First-principles data

Boltzmann equation in r2SCAN+U run on BaUO4 (space group Pbcm), temperature: 600 finished: average lattice thermal conductivity at 600 K (r2SCAN+U) = 1.58 W/(m K), κ_lat along the lowest-conductivity axis (T = 600 K, BTE, r²SCAN+U) = 1.22 W/(m K), lattice thermal conductivity anisotropy κ_max/κ_min at 600 K (r2SCAN+U, BTE) = 1.52, mean fractional linewidth ⟨Γ/ω⟩ at T = 600 K from the r2SCAN+U phonon Boltzmann equation = 5.60 %, off-diagonal share of the phonon thermal conductivity at 600 K in an r2SCAN+U BTE calculation = 29.00 %